Computed values

Crystal; Symmetry; Functional; Remark; Highest zone-center phonon [cm⁻¹]
BaPd2As2; P4/mmm; PET-MAD-S 1.6 (machine-learned potential); without LO-TO splitting; 208
Zn2Cd2CaS5; R3m, rhombohedral; PET-OMAD-S (machine-learned potential); without LO-TO splitting; 367